Simulation summary

crystal	symmetry	method	remark	directional harmonic mean hole mass ⟨1/mh*⟩⁻¹ [m_e]
Ba2SOCl2	#5	rSCAN	doubtful	2.863